At the optB88-vdW//rev-vdW-DF2 level, the reaction Cu(hfac)(cod)* → Cu(cyclo[CCH2CH2CHCHCH2CH2CH])(hfac)* + H* on Al-terminated θ-CuAl2(001) precovered with 3.8 C2H5 per nm² (1.83 nm² cell, cod: 1,5-cyclooctadiene, hfac: hexafluoroacetylacetonate) (remark: the same calculation in rev-vdW-DF2 missed its lab check on clean surfaces' barriers; the layer rearranges into a higher form than its reference, and a lower one may exist; an adsorbed state may be short-lived; it may split as it lands; the barrier may be too high, as the path starts above the reactants' lowest state; the surface itself rearranges) shows an activation energy from the adsorbed reactant of 1.31 eV. At the r2SCAN+rVV10//rev-vdW-DF2 level, CH2CH* → C2H2* + H* on the Al-terminated D0₂₃ ZrAl3(110) surface (remark: the same calculation in rev-vdW-DF2 missed its lab check) shows an activation energy from the adsorbed reactant of 0.95 eV.